Simulation summary

monoclinic CdCa$_5$O$_6$ (space group No. 12), temperature: 300, grain: 20
functional: r2SCAN
maximum directional lattice thermal conductivity at 300 K from the Boltzmann transport equation with r2SCAN: 9.20 W/m-K
κ$_L$ (avg., isotopically pure, 300 K, r2SCAN-BTE): 8.10 W/m-K
τ$_{4ph}$⁻¹/τ$_{tot}$⁻¹ for heat-carrying modes (r2SCAN-BTE, T = 300 K): 11.0 %
phonon mean free path at 50% cumulative lattice thermal conductivity at 300 K (BTE, r2SCAN): 40.9 nm
κ$_L$ along a at 300 K (BTE, r2SCAN): 8.86 W/m-K
κ$_{lat}$,b (300 K, BTE, r2SCAN): 7.05 W/m-K

orthorhombic CdSiAsP (space group No. 24)
functional: r2SCAN
maximum directional lattice thermal conductivity at 300 K from the Boltzmann transport equation with r2SCAN: 9.20 W/m-K

monoclinic MoYN$_3$ (space group No. 15)
functional: r2SCAN
maximum directional lattice thermal conductivity at 300 K from the Boltzmann transport equation with r2SCAN: 8.63 W/m-K

CaAs2O6 (space group P-31m)
functional: r2SCAN
maximum directional lattice thermal conductivity at 300 K from the Boltzmann transport equation with r2SCAN: 21.76 W/m-K
κ$_L$(isotopically pure)/κ$_L$(natural) − 1 (r2SCAN, 300 K): 0.9 %

zinc metagermanate ilmenite
functional: r2SCAN+rVV10
maximum directional lattice thermal conductivity at 300 K from the Boltzmann transport equation with r2SCAN: 11.66 W/m-K

orthorhombic AlZnON (space group No. 26)
functional: r2SCAN
maximum directional lattice thermal conductivity at 300 K from the Boltzmann transport equation with r2SCAN: 40.43 W/m-K

HgZn2Te3 (space group Cc)
functional: r2SCAN
maximum directional lattice thermal conductivity at 300 K from the Boltzmann transport equation with r2SCAN: 1.89 W/m-K
κ$_L$(isotopically pure)/κ$_L$(natural) − 1 (r2SCAN, 300 K): 0.8 %

monoclinic SnZr$_3$O$_8$ (space group No. 3), temperature: 300
functional: r2SCAN
maximum directional lattice thermal conductivity at 300 K from the Boltzmann transport equation with r2SCAN: 9.10 W/m-K
κ$_L$ (avg., isotopically pure, 300 K, r2SCAN-BTE): 7.63 W/m-K
τ$_{4ph}$⁻¹/τ$_{tot}$⁻¹ for heat-carrying modes (r2SCAN-BTE, T = 300 K): 3.1 %
phonon mean free path at 50% cumulative lattice thermal conductivity at 300 K (BTE, r2SCAN): 26.2 nm
κ$_L$ along a at 300 K (BTE, r2SCAN): 9.05 W/m-K
κ$_{lat}$,b (300 K, BTE, r2SCAN): 5.57 W/m-K

stannite ZnCu$_2$SiTe$_4$
functional: r2SCAN
maximum directional lattice thermal conductivity at 300 K from the Boltzmann transport equation with r2SCAN: 9.29 W/m-K

trigonal AlNaPH (space group No. 156), temperature: 300
functional: r2SCAN+rVV10
maximum directional lattice thermal conductivity at 300 K from the Boltzmann transport equation with r2SCAN: 4.83 W/m-K
κ$_L$ (avg., isotopically pure, 300 K, r2SCAN-BTE): 4.03 W/m-K
τ$_{4ph}$⁻¹/τ$_{tot}$⁻¹ for heat-carrying modes (r2SCAN-BTE, T = 300 K): 28.1 %
phonon mean free path at 50% cumulative lattice thermal conductivity at 300 K (BTE, r2SCAN): 9.0 nm
κ$_L$ along a at 300 K (BTE, r2SCAN): 4.83 W/m-K
κ$_{lat}$,b (300 K, BTE, r2SCAN): 4.83 W/m-K

triclinic SnZnCu$_2$Te$_3$Se (space group No. 1), temperature: 300
functional: r2SCAN
maximum directional lattice thermal conductivity at 300 K from the Boltzmann transport equation with r2SCAN: 7.53 W/m-K
κ$_L$ (avg., isotopically pure, 300 K, r2SCAN-BTE): 7.36 W/m-K
τ$_{4ph}$⁻¹/τ$_{tot}$⁻¹ for heat-carrying modes (r2SCAN-BTE, T = 300 K): 14.3 %
phonon mean free path at 50% cumulative lattice thermal conductivity at 300 K (BTE, r2SCAN): 128.1 nm
κ$_L$ along a at 300 K (BTE, r2SCAN): 7.24 W/m-K
κ$_{lat}$,b (300 K, BTE, r2SCAN): 7.31 W/m-K

orthorhombic Ga$_2$SiO$_5$ (space group No. 58)
functional: r2SCAN
maximum directional lattice thermal conductivity at 300 K from the Boltzmann transport equation with r2SCAN: 6.55 W/m-K

monoclinic SnHf$_3$O$_8$ (space group No. 3)
functional: r2SCAN
maximum directional lattice thermal conductivity at 300 K from the Boltzmann transport equation with r2SCAN: 13.13 W/m-K

AgZnInTe3 (space group Cm)
functional: r2SCAN+rVV10
maximum directional lattice thermal conductivity at 300 K from the Boltzmann transport equation with r2SCAN: 2.70 W/m-K

orthorhombic GaDy$_3$O$_6$ (space group No. 36)
functional: r2SCAN
maximum directional lattice thermal conductivity at 300 K from the Boltzmann transport equation with r2SCAN: 7.28 W/m-K

trigonal ZnLiNaS$_2$ (space group No. 156)
functional: r2SCAN+rVV10
maximum directional lattice thermal conductivity at 300 K from the Boltzmann transport equation with r2SCAN: 4.46 W/m-K
lattice thermal conductivity relative to bulk for a grain size of 50 nm at 300 K (dispersion-corrected r2SCAN): 62.8 %